* Ir3CuZn4 (space group I4/mmm), (100) surface, 10.5 Å film: DFT-r2SCAN density of states within about 0.2 eV of the Fermi energy 0.403 states/eV per atom
* Au₃CuIn (space group P2₁/c, #14), (0 0 1) surface plane, thickness t = 8.3 Å: r²SCAN+SOC (remark: doubtful: it includes the strain energy of another functional's geometry) surface energy per unit area 0.90 J/m²